compound, system, theory, remark, result
low-density a-InGaZnO₄ model with ρ = 5.24 g·cm⁻³, "O atom (neighbours Ga at 1.85 Å (which has 4 O), Ga at 1.99 Å (5 O), In at 2.23 Å (6 O), In at 2.47 Å (5 O); 3.33 Å from the defect) at an O vacancy (charge +2; the missing O was bonded to 2 Ga and 1 Zn; nearest metals Zn at 2.3 Å, Ga at 2.5 Å, Ga at 2.7 Å, In at 3.3 Å and Ga at 3.8 Å), smeared by 1 eV, energy axis anchored to the peak position measured for ZnO", r2SCAN with a full core hole, not checked against measurements; a learned potential made the glass; includes a lasting rearrangement of the glass, "O K-edge absorption intensity at the top of peak 1 of 4 (as a cross section) 0.96 Mb; O K-edge XAS peak cross-section (peak 2 of 4) 0.86 Mb; maximum cross-section of the 3rd of 4 peaks in the O K-edge absorption spectrum 0.70 Mb; σ_peak (O K-edge, peak 4 of 4) 0.72 Mb"
amorphous oxide of In and Ga in the atomic ratio 2:1, "O atom (neighbours Ga at 1.84 Å (which has 4 O), Ga at 2.05 Å (5 O), In at 2.21 Å (6 O), In at 2.43 Å (6 O); 2.68 Å from the defect) at an O vacancy (charge 0; the missing O was bonded to 1 In and 2 Ga; nearest metals Ga at 1.5 Å, In at 2.1 Å, Ga at 2.1 Å, In at 3.0 Å and In at 3.5 Å), smeared by 1 eV, energy axis anchored to the peak position measured for ZnO", r2SCAN with half a core hole, not checked against measurements; a learned potential made the glass, O K-edge absorption intensity at the top of peak 1 of 2 (as a cross section) 1.14 Mb; O K-edge XAS peak cross-section (peak 2 of 2) 0.92 Mb
amorphous In-Zn oxide (In:Zn = 2:1), "O atom (neighbours Zn at 2.00 Å (which has 4 O), In at 2.19 Å (6 O), In at 2.27 Å (6 O), In at 2.28 Å (6 O)), defect-free, quenched sample 6, 1 eV broadening, energy scale calibrated to ZnO's measured peak", r2SCAN with a full core hole, not checked against measurements; a learned potential made the glass, O K-edge absorption intensity at the top of peak 1 of 2 (as a cross section) 1.15 Mb; O K-edge XAS peak cross-section (peak 2 of 2) 0.95 Mb